Computed values

HSE06 ΔSCF on r2SCAN geometries predicts that a Ga atom (neighbours O at 1.77, 1.85, 1.89 and 1.94 Å; nearest metal Ga at 2.79 Å; 2.57 Å from the defect) at an O vacancy (charge +2; the missing O was bonded to 3 Ga; nearest metals Ga at 1.6 Å, Ga at 2.2 Å, Ga at 2.6 Å, Ga at 3.3 Å and Ga at 3.4 Å) in amorphous GaZnO_x (Ga/Zn = 5/1) (remark: not checked against measurements; a learned potential made the glass; includes a lasting rearrangement of the glass; without the cell's charged background, about 0.2 eV higher per unit of positive charge) has a Ga 2p BE shift vs. mean Ga BE of the defect-free film of 0.37 eV.

r2SCAN predicts that a N_Ge-Si_Ge pair in Ge (at the measured lattice, charge -1, Cs symmetry, atom: the defect's Si, with 1 N and 3 Ge as neighbours) has a largest principal self-force constant with all other atoms frozen of 19.0 eV/Å², an on-site force constant along the intermediate principal axis (all other atoms fixed) of 11.7 eV/Å² and an on-site force constant along the softest direction (all other atoms fixed) of 10.7 eV/Å².

ωB97M-V/C-PCM//B3LYP-D4 predicts that the reaction of the F⁻ anion with the silicon nitride model compound SiF₃-N(SiH₃)₂ to break the Si–N bond under aqueous conditions (with 1 more explicit water and 1 M etchant, adduct-forming associative path) (remark: this method missed its lab check; in ωB97M-V/SMD it lies below a neighboring minimum, so is no barrier from that side; with so few waters the separated reactants lie too high, so the etchant seems too reactive) has an activation free energy from the separated reactants to the first transition state (Si–F bond formation) at 25 °C of 33.3 kJ mol⁻¹.

HSE06 + transition-state theory with r2SCAN prefactors predicts that an O vacancy holding two H in amorphous In-Ga-Zn oxide (In:Ga:Zn = 3:1:2) (mean over sites) (remark: a learned potential made the glass; not checked against measurements) has a log10 of the jump rate in Hz at 100 °C, lowest-barrier H hop between metal neighbours, charge state 0 of 3.8, a log10 of the jump rate in Hz at 250 °C, lowest-barrier H hop between metal neighbours, charge state 0 of 6.2 and a log10 of the jump rate in Hz at 400 °C, lowest-barrier H hop between metal neighbours, charge state 0 of 7.5.

HSE06//r2SCAN+rVV10 predicts that the reaction 1/2 O2(g) → O(surface) on diamond(100)-(2×1), with one H on each dimer atom, after adsorbing 2.0 O per nm² (1.01 nm² cell) (remark: r2SCAN+rVV10 missed its lab check on metals; a rebuilt layer, which a real surface needn't reach) has a mean reaction energy between zero coverage and this coverage of -1.65 eV and an average reaction energy from 1.0 per nm² to this coverage of -1.73 eV.

rev-vdW-DF2 with spin-orbit coupling gives a bilayer of HfSSe (Se-Hf-S from the bottom) on HfSSe (S-Hf-Se from the bottom) in AbC AbC stacking (sites lettered from the bottom, anions in capitals) (remark: not checked against measurements) a computed energy band gap of 0.5 eV.

r2SCAN+rVV10 on r2SCAN geometries gives an Rh atom dissolved interstitially in amorphous GeSe (total charge +1, sample mean over the set of cells) (remark: not checked against measurements; a learned potential made the glass; a saddle is unconfirmed) a migration barrier over 10 Å from the lowest-energy site of 2.26 eV.

r2SCAN+rVV10//rev-vdW-DF2 predicts that CH2CHCHC adsorbed on Rh(100) (remark: the same calculation in rev-vdW-DF2 missed its lab check) has a ΔE_f [CH₄(g)/H₂(g) reference] of 3.27 eV.

r2SCAN on r2SCAN+rVV10 geometries gives the reaction Si-C + H2S → Si-SH + H-C of one molecule with one Si-C bond in non-crystalline silicon oxycarbide containing 9 atom % C but no H (simulation cell Si₄₂C₁₀O₆₄) (at a 1.93 Å scissile bond chosen as representative, where the attacked silicon has 2 O and 2 C ligands and the leaving carbon binds 4 Si, its other bonds at 108°, 111° and 127° to this one) (remark: barely checked against measurements; the glass is a bond-switching model; probably about 0.2 eV too low, to judge by coupled cluster on molecules) a transition-state energy relative to the gas-phase molecule and pristine glass of 3.32 eV and an activation energy relative to the molecule's lowest-energy state next to the bond of 3.43 eV.

r2SCAN+rVV10 gives initially clean GaAs(110) after adsorption of 26.6 O atoms per nm² (surface area of 1.35 nm² per cell) (remark: a rebuilt layer, which a real surface needn't reach) an initial mean Bader charge on lifted surface As with 3 bonds to added O of -0.63 e and a mean q_Bader(As) after modification, lifted surface As bonded to 3 added O atoms of 1.82 e.

PBEsol predicts that Pd_6 on clean AlN(101̄0) (unreacted adsorbed state) (remark: the same calculation in r2SCAN+rVV10 missed its lab check; a larger cell may hold a lower, longer shape) has a relative energy of the upright or heaped isomer with respect to the flat-lying isomer of 0.29 eV.

r2SCAN gives a Nb_Zr-Fᵢ pair in m-ZrO₂ (charge 0, atom: Nb with 7 O at 1.92 to 2.30 Å, part of the defect) a net Bader charge on Nb in the ground state of 2.82 e.

rev-vdW-DF2 with HSE06 band edges predicts that the point defect Li_As in As₂Se₃ (C2/m) (Wyckoff position 4i, 6-fold coordinated by Se at 2.68 Å on average, Δμ_i = 0 for all elements (elemental references)) (remark: not checked against measurements) has a ΔH_f (E_F = E_VBM + E_g/2) of -1.27 eV and a preferred defect charge q with the electron chemical potential at mid-gap of -2 e.

HSE06 ΔSCF on r2SCAN geometries gives an In atom (with a share of the trapped electrons; neighbours O at 2.16, 2.19, 2.26, 2.29 and 2.35 Å; nearest metal In at 2.75 Å; 2.08 Å from the defect) at an O vacancy (charge 0; the missing O was bonded to 4 In; nearest metals In at 1.8 Å, In at 2.1 Å, In at 2.3 Å, In at 2.7 Å and Ga at 3.7 Å) in amorphous InGaO_x (In/Ga = 2/1) (remark: not checked against measurements; a learned potential made the glass) an In 3d BE shift vs. mean In BE of the defect-free film of -0.43 eV.

r2SCAN gives an O atom (bonded to 3 In and 1 Zn; 3.23 Å from the defect) at an O vacancy holding one H (charge -1; as H on metal; the missing O was bonded to 3 In; nearest metals In at 2.0 Å, In at 2.1 Å, In at 2.3 Å, In at 3.1 Å and In at 3.3 Å) in amorphous 4:1:1 indium-gallium-zinc oxide (remark: such values missed their lab check; a learned potential made the glass; metals trap two of the electrons, and in HSE06 such forms are almost never as stable as charge +1; includes a lasting rearrangement of the glass) an electric quadrupole coupling constant C_Q of the O-17 nucleus of -2.41 MHz and a η (EFG) of 0.47.

optB88-vdW//rev-vdW-DF2 predicts that splitting of chemisorbed CHCHCHCHC into adsorbed CCHCHCHC and a hydrogen adatom on Si-terminated Mo₅Si₃(110) (remark: the same calculation in rev-vdW-DF2 missed its lab check) has an intrinsic activation energy of the surface step, from the adsorbed reactant of 0.69 eV.

r2SCAN+rVV10 predicts that tetragonal (P42/nmc) Hf0.5Zr0.5O2 with Al on 6.25% of the cation sites, Ti on 3.12% of the cation sites and compensating vacancies on 1.56% of the O sites (stress-free, one quasi-random Zr15Hf14Al2TiO63 cell) (remark: not checked against measurements; the tetragonal cell is distorted, and is tetragonal only on average) has a mean optical dielectric constant of 4.82.

HSE06 ΔSCF on r2SCAN+rVV10 geometries gives a surface O atom (bonded to H and 3 Zn; donating an H bond to O; 1.8 Å below the adsorbate-free surface's top heavy atom) beside reacted hexafluoroacetylacetone (enol) (split into C5HF6O2 (on Zn) and H (on O)) on hydroxylated wurtzite ZnO(101̄0) bearing terminal OH, bridging OH and H₂O at 3.0, 3.0 and 3.0 per nm² respectively (surface concentration Γ = 0.75 nm⁻²) (remark: its lab check passed, but had no case like this; other products may be lower) an O 1s BE (vs. E_vac of the adsorbate-free surface, one-point calibration to experiment) of 536.73 eV and an O 1s BE shift from the substrate signal of 1.78 eV.

rev-vdW-DF2 predicts that the reaction Ru(acac)2(CO)* → Ru(acac)(CO)* + acac* on Al/Ru-terminated RuAl(110) (acac: acetylacetonate) (remark: this method puts whole depositions too far uphill) has an energy of reaction with all species adsorbed separately of -0.56 eV.

PBEsol on HSE06 geometries gives a regular Si-Si bond with added Cl (charge 0; spin moment 1 μB; 1.0 Å into the Si from the interface; nearest its centre are Si at 0.9 Å, Cl at 1.7 Å and Si at 1.9 Å) in a stack of (001)Si/SiO₂ structure (model no. 2) (remark: atoms' shifts narrowly missed their lab check; one small model of the interface; the named bond stays whole, and another breaks) an initial-state contribution to the defect-induced Si 2p binding-energy shift of an atom 5.5 Å from the defect's center of 0.05 eV.

transition-state theory on rev-vdW-DF2//r2SCAN+rVV10 predicts that the reaction CH3* → CH2* + H* (decomposition of an adsorbed fragment; the group's H moves to a surface Al atom that is two bonds from its site, and its C atom bonds to a surface As atom that is bonded to its site) at two bonded surface atoms (Al-CH3 and As-H) on (110)-oriented AlAs surface, otherwise free of adsorbates (in-plane supercell area of 1.36 nm²) (remark: r2SCAN+rVV10 missed its lab check on barriers) has a log₁₀ k at 400 °C (barrier crossing, k in s⁻¹) of -7.9, a log₁₀ k at 550 °C (barrier crossing, k in s⁻¹) of -4.2 and a log₁₀ k at 700 °C (barrier crossing, k in s⁻¹) of -1.6.

HSE06 gives an O vacancy near the interface of SiO₂ on the polar faces of Al₀.₂₅Ga₀.₇₅N (4.1 Å deep in a-SiO₂ on N-face Al₀.₂₅Ga₀.₇₅N (0001̄), interface 2, 2 Si neighbours) (remark: one site in one model; this method missed its lab check) an isotropic Si-29 hyperfine coupling constant of the atom with the largest spin density, charge state +1 of -296.1 MHz.

HSE06 gives a Ga vacancy near the Si₃N₄/Al₀.₂₅Ga₀.₇₅N interface, polar faces (3.9 Å into Al₀.₂₅Ga₀.₇₅N from interface 2, N-polarity (0001̄) face of Al₀.₂₅Ga₀.₇₅N touching Si₃N₄, 4 bonds to N) (remark: one site in one model; the defect moves or rebonds away from this site; this method missed its lab check) a Fermi level position above the Al₀.₂₅Ga₀.₇₅N VBM where the stable charge state changes between +4 and +3 of 0.28 eV, a (+4/+3) charge transition level below the CBM of Al₀.₂₅Ga₀.₇₅N of 3.44 eV, a +4/+3 CTL referenced to the VBM of amorphous Si₃N₄ of -0.15 eV, a trap level (+4/+3) below E_C of a-Si₃N₄ of 4.60 eV, a Fermi level position above the Al₀.₂₅Ga₀.₇₅N VBM where the stable charge state changes between +3 and +1 of 1.02 eV and a (+3/+1) charge transition level below the CBM of Al₀.₂₅Ga₀.₇₅N of 2.71 eV.

PBE0-D3(BJ)/SMD//B3LYP-D4 gives the oxidative attack of H₂O₂ on the Ge–Si bond of the Ge(SiH₃)₂(OH)–SiH₃ cluster model of SiGe in water (with 3 extra water molecules treated explicitly, 1 mol L⁻¹ etchant, oxidation via a multistep mechanism) (remark: this method missed its lab check; in ωB97M-V/SMD it lies below a neighboring minimum, so is no barrier from that side) a free energy of TS1 with respect to the isolated reactants at 25 °C (Si–O formation with 2 H transfers) of 68.7 kJ mol⁻¹ and a relative Gibbs energy of TS2 (hydrogen transfer, 25 °C, separated reactants as zero) of 68.7 kJ mol⁻¹.